Relaxed structures from a DFT study of interstitial Na at the C core of the Frank partial of vacancy type in SiC (P63mc)

They can include metastable forms and reference structures, such as a clean host or a free molecule. Learned potentials proposed many of the starting structures, and made any amorphous part.

The defect in the dipole's cell (C360NaSi360, charge +2, net moment 1 μB), relaxed in r2SCAN:
721
Lattice="15.9459 -19.0004 0.0069 16.0182 19.0004 0.1043 0 0 12.3107" pbc="T T T"
Si 21.259 -10.864 0.049
Si 19.474 -8.424 0.046
C 14.204 -6.493 0.034
C 10.72 -3.721 0.028
Si 5.333 3.057 0.027
C 5.347 4.959 0.037
C 21.253 -8.982 0.051
C 19.486 -6.539 0.062
Si 15.992 -5.93 0.053
Si 21.241 -5.859 0.067
C 16.041 -4.06 0.082
C 21.259 -3.995 0.083
Si 17.806 -3.436 0.092
Si 12.571 -3.345 0.068
C 17.885 -1.564 0.129
C 12.696 -1.516 0.13
Si 16.149 -0.935 0.131
Si 21.366 -0.913 0.137
C 8.963 2.897 0.095
C 14.294 3.408 0.129
C 19.492 3.42 0.137
Si 10.732 3.763 0.118
Si 21.248 3.984 0.134
Si 16.035 4.056 0.127
C 10.683 5.613 0.094
Si 7.107 5.78 0.067
C 21.274 5.846 0.099
C 16.009 5.929 0.106
Si 12.458 6.38 0.098
Si 17.769 6.566 0.103
C 7.124 7.675 0.061
C 12.468 8.256 0.083
C 17.768 8.46 0.084
Si 10.66 8.689 0.075
Si 15.99 9.076 0.082
Na 7.945 -1.211 0.158
Si 10.993 -0.876 0.151
C 11.01 0.909 0.185
C 16.134 0.929 0.161
Si 9.195 1.071 0.196
Si 14.402 1.55 0.163
Si 19.545 1.55 0.199
C 21.28 0.916 0.286
Si 6.077 0.458 1.293
C 25.261 0.46 1.344
C 8.003 -3.451 1.427
C 16.759 -16.745 1.503
C 18.602 -14.179 1.548
C 13.23 -14.039 1.51
Si 15.026 -13.486 1.527
C 15.042 -11.568 1.547
C 9.733 -11.109 1.517
Si 13.288 -10.828 1.537
C 13.271 -8.935 1.549
C 7.95 -8.41 1.504
Si 11.525 -8.164 1.532
C 11.531 -6.277 1.542
C 6.165 -5.723 1.497
Si 8.001 -5.365 1.507
C 2.611 -2.903 1.467
Si 4.413 -2.289 1.484
Si 24.233 -1.104 1.533
C 4.351 -0.336 1.462
Si 0.74 0.332 1.472
Si 27.182 0.529 1.485
Si 2.627 2.904 1.519
Si 20.379 -13.463 1.583
C 20.392 -11.553 1.588
Si 18.599 -10.977 1.571
C 18.597 -9.083 1.58
C 23.926 -8.738 1.598
Si 16.832 -8.451 1.572
Si 22.12 -8.295 1.594
C 16.85 -6.564 1.59
C 22.122 -6.43 1.603
Si 18.617 -5.932 1.602
Si 13.355 -5.84 1.573
Si 23.87 -5.706 1.595
C 18.655 -4.061 1.625
C 13.407 -3.989 1.606
C 23.849 -3.887 1.591
Si 15.196 -3.419 1.623
Si 20.405 -3.402 1.629
Si 9.846 -3.066 1.576
Si 25.502 -2.975 1.588
C 29.107 -2.935 1.571
C 30.868 -0.306 1.562
C 6.266 2.407 1.553
C 27.362 2.518 1.569
Si 29.18 3.025 1.589
Si 8.013 3.335 1.629
Si 23.876 3.793 1.573
C 8.016 5.234 1.613
C 23.932 5.641 1.586
C 13.367 5.839 1.64
C 18.639 5.929 1.646
Si 25.754 5.992 1.603
Si 9.772 6.108 1.63
Si 15.124 6.535 1.641
Si 20.413 6.498 1.637
C 9.795 7.988 1.616
Si 7.981 8.388 1.602
C 15.123 8.422 1.624
C 20.416 8.382 1.621
Si 23.996 8.696 1.609
Si 13.329 8.943 1.62
Si 18.651 9.063 1.624
C 13.32 10.842 1.603
C 18.637 10.965 1.612
Si 11.511 11.301 1.597
Si 22.2 11.359 1.613
Si 16.851 11.628 1.605
C 11.498 13.215 1.586
C 16.835 13.552 1.59
Si 13.215 14.088 1.581
Si 18.617 14.17 1.599
Si 14.959 16.755 1.568
C 15.281 -1.554 1.662
C 20.5 -1.542 1.668
C 9.932 -1.208 1.718
Si 13.556 -0.918 1.674
Si 18.744 -0.936 1.671
C 13.55 0.923 1.694
C 18.703 0.928 1.727
Si 11.806 1.501 1.724
Si 16.969 1.562 1.698
C 11.668 3.316 1.661
C 16.897 3.438 1.668
C 22.092 3.358 1.678
Si 13.408 3.989 1.661
Si 18.643 4.052 1.671
C 8.74 -0.052 1.918
Si 22.172 1.512 1.864
C 7.252 -0.545 2.424
Si 24.479 1.272 2.828
Si 7.151 -2.516 2.879
C 14.03 -16.691 3.024
Si 15.855 -16.091 3.045
C 8.855 -6 3.041
Si 5.304 -4.963 3.03
C 5.334 -3.005 2.988
C 1.668 -0.319 3.009
Si 3.48 0.325 3.009
C 15.905 -14.167 3.066
Si 17.699 -13.541 3.087
Si 12.38 -13.303 3.051
C 17.713 -11.626 3.104
C 12.385 -11.389 3.071
Si 15.94 -10.965 3.092
Si 21.261 -10.865 3.131
Si 10.642 -10.586 3.059
C 15.938 -9.071 3.105
C 21.255 -8.983 3.131
C 10.61 -8.694 3.066
Si 14.185 -8.37 3.094
Si 19.475 -8.425 3.124
Si 24.801 -8.034 3.137
Si 8.861 -7.896 3.051
C 14.205 -6.492 3.11
C 19.486 -6.54 3.139
C 24.804 -6.165 3.134
Si 15.993 -5.93 3.129
Si 21.242 -5.86 3.144
Si 10.684 -5.599 3.084
Si 26.523 -5.266 3.132
C 10.717 -3.731 3.112
Si 12.566 -3.346 3.146
Si 22.998 -3.313 3.129
C 26.497 -3.338 3.126
Si 28.156 -2.334 3.105
C 23.163 -1.418 3.102
C 28.053 -0.272 3.051
Si 29.942 0.356 3.096
C 3.551 2.258 3.053
Si 5.354 2.981 3.091
C 24.696 3.09 3.092
Si 26.54 3.319 3.117
C 5.358 4.917 3.112
C 26.6 5.242 3.139
Si 7.107 5.767 3.147
Si 23.073 6.317 3.137
C 7.123 7.667 3.14
C 23.076 8.192 3.146
C 10.665 10.566 3.138
C 15.974 10.98 3.146
Si 14.172 11.552 3.14
Si 19.534 11.574 3.146
C 14.146 13.493 3.124
C 19.527 13.502 3.128
Si 15.92 14.187 3.127
C 15.894 16.116 3.111
Si 17.703 16.755 3.115
C 16.041 -4.06 3.156
C 21.26 -3.995 3.161
Si 17.806 -3.436 3.167
C 17.883 -1.564 3.201
C 12.691 -1.519 3.21
Si 10.981 -0.883 3.246
Si 16.146 -0.935 3.2
Si 21.367 -0.913 3.213
C 16.127 0.93 3.227
Si 14.391 1.55 3.225
C 8.971 2.865 3.174
C 14.292 3.408 3.2
C 19.493 3.42 3.214
Si 10.728 3.75 3.193
Si 21.249 3.985 3.212
Si 16.033 4.055 3.202
C 10.683 5.605 3.171
C 21.274 5.846 3.177
C 16.008 5.928 3.183
Si 12.456 6.377 3.176
Si 17.769 6.566 3.182
C 12.468 8.254 3.161
C 17.767 8.459 3.165
Si 10.66 8.686 3.153
Si 21.319 8.936 3.159
Si 15.989 9.075 3.161
C 21.301 10.83 3.152
C 11.025 0.905 3.285
Si 19.548 1.55 3.275
C 21.282 0.916 3.363
Si 9.206 1.023 3.38
Si 6.301 0.273 4.337
C 25.259 0.461 4.422
Si 7.978 -5.239 4.539
C 8.005 -3.318 4.455
C 2.626 -2.899 4.543
Si 4.445 -2.298 4.532
C 4.467 -0.346 4.482
C 16.767 -16.747 4.583
C 18.606 -14.187 4.626
C 13.228 -14.038 4.588
Si 15.024 -13.485 4.606
C 15.04 -11.568 4.626
C 9.731 -11.107 4.595
Si 18.603 -10.983 4.649
Si 13.287 -10.827 4.615
C 13.272 -8.935 4.626
Si 16.834 -8.453 4.649
C 7.945 -8.406 4.581
Si 11.526 -8.162 4.61
C 11.535 -6.279 4.619
Si 13.356 -5.841 4.649
C 6.172 -5.681 4.562
Si 24.233 -1.103 4.611
C 30.879 -0.305 4.643
Si 0.762 0.331 4.552
Si 27.181 0.53 4.564
C 6.328 2.306 4.588
C 27.361 2.519 4.648
Si 2.641 2.895 4.595
Si 14.964 16.757 4.649
Si 20.391 -13.49 4.655
C 20.396 -11.569 4.665
C 18.6 -9.087 4.658
C 23.927 -8.74 4.676
Si 22.122 -8.295 4.672
C 16.851 -6.565 4.666
C 22.123 -6.43 4.681
Si 18.618 -5.933 4.679
Si 23.87 -5.705 4.673
C 18.655 -4.061 4.701
C 13.412 -3.991 4.679
C 23.849 -3.886 4.669
Si 15.199 -3.42 4.697
Si 20.405 -3.402 4.706
Si 9.833 -3.022 4.652
Si 25.502 -2.974 4.667
C 29.109 -2.933 4.65
C 15.295 -1.556 4.733
C 20.501 -1.542 4.744
Si 13.574 -0.919 4.742
Si 18.744 -0.937 4.745
Si 29.179 3.026 4.668
Si 8.032 3.315 4.699
C 11.677 3.318 4.734
C 16.897 3.438 4.742
Si 23.876 3.794 4.651
Si 13.412 3.991 4.735
Si 18.643 4.053 4.748
C 8.023 5.222 4.69
C 23.932 5.641 4.665
C 13.37 5.841 4.717
C 18.64 5.929 4.723
Si 25.753 5.994 4.681
Si 9.775 6.103 4.706
Si 15.125 6.536 4.718
Si 20.413 6.5 4.715
C 9.796 7.984 4.693
Si 7.982 8.385 4.679
C 15.123 8.422 4.703
C 20.416 8.384 4.699
Si 23.994 8.702 4.687
Si 13.329 8.942 4.697
Si 18.654 9.071 4.7
C 13.321 10.842 4.681
C 18.642 10.974 4.687
Si 11.512 11.301 4.675
Si 22.206 11.399 4.685
Si 16.856 11.631 4.682
C 11.499 13.215 4.664
C 16.843 13.556 4.666
Si 13.216 14.089 4.66
Si 18.634 14.173 4.667
C 9.967 -1.191 4.816
C 13.576 0.923 4.768
C 18.704 0.927 4.799
Si 11.838 1.505 4.797
Si 16.97 1.562 4.766
C 22.091 3.357 4.756
Si 22.17 1.512 4.943
C 8.77 -0.085 5.032
C 7.303 -0.566 5.649
Si 24.477 1.272 5.907
Si 7.192 -2.511 5.959
C 14.033 -16.69 6.101
Si 15.86 -16.091 6.12
C 15.906 -14.168 6.143
Si 12.378 -13.301 6.129
C 12.383 -11.387 6.149
Si 10.639 -10.581 6.136
C 10.605 -8.687 6.142
Si 8.856 -7.869 6.112
C 8.846 -5.965 6.085
Si 5.316 -4.949 6.096
C 5.357 -2.998 6.066
C 1.724 -0.319 6.078
C 28.056 -0.27 6.128
Si 3.571 0.32 6.068
C 3.582 2.246 6.124
Si 5.396 2.92 6.15
Si 17.702 -13.545 6.162
C 17.714 -11.629 6.18
Si 15.941 -10.966 6.169
Si 21.263 -10.868 6.204
C 15.94 -9.072 6.182
C 21.255 -8.985 6.207
Si 14.186 -8.371 6.17
Si 19.476 -8.426 6.201
Si 24.801 -8.034 6.214
C 14.207 -6.493 6.187
C 19.486 -6.54 6.217
C 24.804 -6.165 6.211
Si 15.994 -5.931 6.206
Si 21.241 -5.859 6.222
Si 10.68 -5.587 6.151
Si 26.524 -5.265 6.209
C 16.042 -4.061 6.233
C 21.259 -3.995 6.238
C 10.731 -3.724 6.18
Si 17.808 -3.437 6.245
Si 12.575 -3.345 6.219
Si 22.997 -3.313 6.207
C 26.497 -3.337 6.204
Si 28.157 -2.332 6.183
C 23.161 -1.417 6.18
Si 29.949 0.358 6.173
C 24.695 3.09 6.17
Si 26.54 3.32 6.194
C 5.378 4.88 6.178
C 26.599 5.243 6.217
C 10.687 5.605 6.248
Si 7.113 5.76 6.218
Si 23.072 6.318 6.214
C 7.125 7.663 6.215
C 23.074 8.193 6.222
C 12.469 8.255 6.239
C 17.768 8.463 6.241
Si 10.661 8.686 6.23
Si 21.321 8.946 6.232
Si 15.991 9.078 6.238
C 10.665 10.566 6.215
C 21.307 10.843 6.224
C 15.977 10.983 6.223
Si 14.175 11.554 6.216
Si 19.54 11.583 6.221
C 14.151 13.496 6.201
C 19.535 13.509 6.206
Si 15.929 14.19 6.202
C 15.907 16.121 6.188
Si 17.726 16.757 6.188
C 17.89 -1.565 6.278
C 12.736 -1.522 6.281
Si 11.042 -0.874 6.304
Si 16.157 -0.936 6.274
Si 21.365 -0.913 6.291
C 16.146 0.928 6.3
Si 14.419 1.551 6.294
C 8.989 2.857 6.255
C 14.298 3.41 6.276
C 19.491 3.42 6.292
Si 10.741 3.75 6.269
Si 21.248 3.984 6.29
Si 16.037 4.057 6.278
C 21.274 5.846 6.255
C 16.011 5.93 6.26
Si 12.46 6.378 6.253
Si 17.771 6.569 6.258
C 11.076 0.917 6.358
C 21.278 0.916 6.441
Si 19.543 1.549 6.352
Si 9.26 1.014 6.451
C 8.035 -3.345 7.538
Si 6.402 0.262 7.483
C 25.259 0.461 7.499
C 6.178 -5.676 7.642
Si 7.99 -5.247 7.599
C 2.642 -2.893 7.623
Si 4.469 -2.295 7.601
C 4.535 -0.347 7.587
Si 0.786 0.332 7.618
Si 27.181 0.53 7.64
C 16.778 -16.746 7.654
C 18.612 -14.19 7.697
C 13.229 -14.038 7.665
Si 15.025 -13.484 7.681
Si 20.397 -13.496 7.717
C 15.041 -11.568 7.703
C 20.398 -11.573 7.733
C 9.731 -11.106 7.671
Si 18.605 -10.985 7.722
Si 13.287 -10.827 7.691
C 18.601 -9.088 7.735
C 13.272 -8.934 7.703
Si 16.834 -8.453 7.727
C 7.948 -8.4 7.651
Si 22.121 -8.295 7.748
Si 11.525 -8.161 7.683
C 16.851 -6.565 7.745
C 11.535 -6.278 7.691
Si 13.357 -5.841 7.724
C 23.849 -3.886 7.747
Si 9.863 -3.023 7.713
Si 25.501 -2.974 7.744
C 29.113 -2.931 7.726
Si 24.232 -1.103 7.688
C 30.893 -0.303 7.714
C 6.361 2.3 7.696
C 27.361 2.519 7.725
Si 2.653 2.891 7.663
Si 29.18 3.027 7.744
Si 23.875 3.794 7.728
C 23.931 5.641 7.741
C 11.5 13.216 7.741
C 16.849 13.56 7.744
Si 13.218 14.091 7.736
Si 18.642 14.178 7.739
Si 14.971 16.759 7.722
C 23.927 -8.74 7.752
C 22.122 -6.43 7.759
Si 18.617 -5.933 7.757
Si 23.87 -5.705 7.75
C 18.654 -4.061 7.78
C 13.415 -3.992 7.757
Si 15.204 -3.421 7.775
Si 20.404 -3.402 7.784
C 15.313 -1.56 7.812
C 20.5 -1.542 7.823
Si 13.6 -0.92 7.816
Si 18.743 -0.937 7.825
C 13.623 0.922 7.836
Si 11.906 1.519 7.849
Si 16.969 1.56 7.85
Si 8.045 3.33 7.77
C 11.691 3.328 7.814
C 16.895 3.437 7.822
C 22.091 3.357 7.833
Si 13.423 3.997 7.813
Si 18.642 4.052 7.826
C 8.025 5.23 7.764
C 13.375 5.845 7.795
C 18.64 5.929 7.8
Si 25.752 5.995 7.757
Si 9.778 6.107 7.781
Si 15.129 6.539 7.795
Si 20.414 6.501 7.79
C 9.797 7.987 7.77
Si 7.982 8.386 7.753
C 15.124 8.424 7.779
C 20.417 8.387 7.773
Si 23.995 8.706 7.759
Si 13.33 8.945 7.774
Si 18.655 9.073 7.776
C 13.322 10.843 7.757
C 18.645 10.977 7.763
Si 11.512 11.302 7.751
Si 22.208 11.403 7.758
Si 16.859 11.634 7.758
C 10.062 -1.197 7.862
C 18.703 0.927 7.88
Si 22.169 1.512 8.02
C 8.905 -0.107 8.069
C 7.551 -0.615 8.762
Si 7.22 -2.567 9.03
Si 24.478 1.272 8.984
C 8.861 -5.989 9.147
C 14.035 -16.69 9.175
Si 15.862 -16.09 9.191
C 15.908 -14.167 9.217
Si 17.704 -13.543 9.234
Si 12.379 -13.302 9.206
C 12.385 -11.388 9.226
Si 15.941 -10.966 9.245
Si 10.642 -10.585 9.213
C 10.61 -8.692 9.218
Si 14.185 -8.37 9.248
Si 8.864 -7.89 9.183
Si 10.692 -5.594 9.226
Si 5.318 -4.949 9.168
C 5.374 -2.983 9.153
C 1.727 -0.315 9.152
C 28.057 -0.27 9.202
Si 3.576 0.331 9.151
Si 29.951 0.358 9.243
C 3.582 2.256 9.201
Si 5.383 2.954 9.228
C 24.695 3.09 9.247
C 5.372 4.903 9.249
C 17.715 -11.628 9.255
Si 21.262 -10.866 9.277
C 15.939 -9.072 9.26
C 21.254 -8.984 9.282
Si 19.475 -8.425 9.278
Si 24.801 -8.033 9.291
C 14.205 -6.492 9.266
C 19.485 -6.54 9.295
C 24.804 -6.165 9.288
Si 15.993 -5.93 9.285
Si 21.241 -5.859 9.299
Si 26.524 -5.265 9.286
C 16.041 -4.061 9.314
C 21.259 -3.995 9.316
C 10.729 -3.728 9.261
Si 17.807 -3.436 9.324
Si 12.582 -3.347 9.299
Si 22.996 -3.313 9.284
C 26.497 -3.336 9.28
Si 28.158 -2.332 9.258
C 23.161 -1.417 9.258
C 9.003 2.903 9.329
Si 26.54 3.32 9.271
Si 10.757 3.773 9.348
C 26.599 5.243 9.294
C 10.693 5.619 9.327
Si 7.109 5.771 9.29
C 21.274 5.846 9.331
C 16.01 5.929 9.338
Si 23.073 6.318 9.29
Si 12.464 6.384 9.331
Si 17.77 6.567 9.335
C 7.124 7.67 9.291
C 23.077 8.195 9.298
C 12.47 8.258 9.316
C 17.767 8.46 9.316
Si 10.661 8.689 9.307
Si 21.321 8.94 9.307
Si 15.991 9.078 9.315
C 10.665 10.567 9.292
C 21.306 10.839 9.298
C 15.976 10.983 9.299
Si 14.174 11.554 9.293
Si 19.539 11.58 9.298
C 14.151 13.497 9.278
C 19.539 13.511 9.287
Si 15.927 14.192 9.276
C 15.909 16.122 9.264
Si 17.728 16.762 9.261
C 17.889 -1.565 9.361
C 12.763 -1.528 9.36
Si 11.083 -0.871 9.363
Si 16.154 -0.937 9.361
Si 21.365 -0.913 9.37
C 11.183 0.922 9.398
C 16.14 0.928 9.391
Si 9.417 1.123 9.409
Si 14.411 1.549 9.388
Si 19.543 1.549 9.432
C 14.295 3.408 9.36
C 19.491 3.42 9.37
Si 21.248 3.984 9.367
Si 16.036 4.056 9.359
C 21.278 0.916 9.519
C 7.542 -0.223 10.234
C 8.027 -3.4 10.634
C 25.26 0.46 10.576
C 16.77 -16.745 10.728
C 13.23 -14.039 10.742
C 9.733 -11.108 10.749
C 7.953 -8.407 10.73
C 6.179 -5.703 10.72
Si 8.02 -5.351 10.668
C 2.638 -2.89 10.701
Si 4.458 -2.276 10.677
C 4.433 -0.316 10.728
Si 0.762 0.333 10.686
Si 27.183 0.53 10.716
Si 2.642 2.9 10.739
C 18.608 -14.183 10.773
Si 15.027 -13.485 10.758
Si 20.388 -13.476 10.792
C 15.042 -11.568 10.78
C 20.396 -11.561 10.809
Si 18.602 -10.98 10.799
Si 13.288 -10.828 10.769
C 18.599 -9.085 10.812
C 13.272 -8.935 10.781
C 23.926 -8.738 10.83
Si 16.832 -8.452 10.805
Si 22.12 -8.295 10.826
Si 11.526 -8.165 10.763
C 16.85 -6.565 10.823
C 22.122 -6.43 10.836
C 11.533 -6.279 10.773
Si 18.617 -5.932 10.835
Si 13.357 -5.842 10.806
Si 23.87 -5.706 10.828
C 13.412 -3.991 10.842
C 23.849 -3.887 10.824
Si 9.864 -3.033 10.79
Si 25.502 -2.974 10.821
C 29.11 -2.933 10.803
Si 24.232 -1.103 10.766
C 30.881 -0.304 10.786
C 6.272 2.457 10.819
C 27.362 2.519 10.801
Si 29.181 3.026 10.82
Si 23.876 3.794 10.805
C 8.019 5.245 10.842
C 23.932 5.641 10.819
Si 25.753 5.992 10.835
C 9.796 7.991 10.848
Si 7.981 8.389 10.832
C 20.416 8.383 10.849
Si 23.997 8.697 10.838
C 13.321 10.843 10.835
C 18.639 10.968 10.834
Si 11.512 11.302 10.829
Si 22.207 11.366 10.837
Si 16.854 11.631 10.834
C 11.499 13.216 10.819
C 16.843 13.559 10.82
Si 13.217 14.09 10.813
Si 18.629 14.179 10.809
Si 14.965 16.758 10.797
C 18.654 -4.061 10.859
Si 15.201 -3.421 10.857
Si 20.405 -3.402 10.863
C 15.301 -1.558 10.901
C 20.499 -1.542 10.902
C 10.014 -1.177 10.886
Si 13.584 -0.919 10.909
Si 18.743 -0.937 10.906
C 8.887 0.034 10.863
C 13.593 0.922 10.942
Si 16.968 1.561 10.933
C 11.679 3.324 10.903
Si 8.025 3.355 10.856
C 16.896 3.437 10.902
C 22.091 3.358 10.911
Si 13.417 3.994 10.897
Si 18.642 4.052 10.904
C 13.372 5.843 10.874
C 18.639 5.929 10.878
Si 9.775 6.114 10.86
Si 15.127 6.537 10.874
Si 20.413 6.498 10.867
C 15.124 8.423 10.857
Si 13.33 8.945 10.853
Si 18.652 9.065 10.85
C 18.702 0.927 10.961
Si 11.865 1.513 10.96
Si 6.114 0.546 11.111
Si 22.17 1.512 11.097
Si 24.479 1.271 12.061
Si 7.059 -3.359 12.167
C 5.302 -3.018 12.239
C 1.653 -0.319 12.236
Si 3.445 0.327 12.248
C 14.032 -16.691 12.253
Si 15.858 -16.091 12.271
C 15.907 -14.167 12.296
Si 17.702 -13.54 12.315
Si 12.38 -13.303 12.283
C 17.716 -11.625 12.334
C 12.386 -11.39 12.304
Si 15.941 -10.965 12.324
Si 10.643 -10.588 12.292
C 15.938 -9.071 12.338
C 10.611 -8.696 12.298
Si 14.185 -8.371 12.327
Si 8.865 -7.901 12.273
C 8.854 -6.001 12.255
Si 10.686 -5.598 12.309
Si 5.254 -5.105 12.266
Si 28.156 -2.333 12.336
C 23.162 -1.417 12.336
C 28.055 -0.271 12.28
Si 29.945 0.357 12.322
C 3.548 2.269 12.289
C 24.696 3.09 12.324
Si 26.541 3.319 12.349
C 15.897 16.116 12.341
Si 17.706 16.756 12.341
Si 24.8 -8.034 12.37
C 24.804 -6.165 12.366
Si 26.523 -5.266 12.364
Si 22.997 -3.313 12.362
C 26.497 -3.337 12.358
C 26.6 5.242 12.372
Si 23.074 6.316 12.369
C 23.077 8.193 12.377
Si 21.318 8.93 12.387
C 10.665 10.567 12.37
C 21.3 10.827 12.378
C 15.975 10.981 12.377
Si 19.518 11.545 12.377
Si 14.173 11.553 12.372
C 14.148 13.494 12.356
C 19.489 13.478 12.363
Si 15.922 14.187 12.356
